Crystal  Space group  System  Method  Remark  Core-level Li 1s binding-energy shift (relative to Li on Zn's site at charge -1) [eV]
wurtzite ZnO  P6_3mc  (Li_Zn + Ga_Zn) complex, charge 0, atom: Li with 4 O at 1.95 to 2.06 Å, part of the defect  HSE06 ΔSCF on r2SCAN geometries  such values missed their lab check, which had only other elements  0.55